Calculated properties

## Sr2ZrTiO6 (P4/mmm), on the lattice of Ca2ZrTiO6
GW (G₀W₀@r2SCAN) results
computed Eg: 3.7 eV

## Ag4Si2TeSe5 (Cm)
GGA-PBEsol results
DOS within ~0.4 eV of EF: 0.116 states/eV per atom